DFT results

InBiBa2S5 (space group Cmc21, orthorhombic), holes / HSE06 + SOC / Seebeck coefficient at 300 K (doping 1e+18 per cm³): 550 μV/K / Seebeck coefficient at 300 K (doping 1e+19 per cm³): 354 μV/K / Seebeck coefficient at 300 K (doping 1e+20 per cm³): 176 μV/K / Seebeck coefficient at 300 K (doping 1e+21 per cm³): 42 μV/K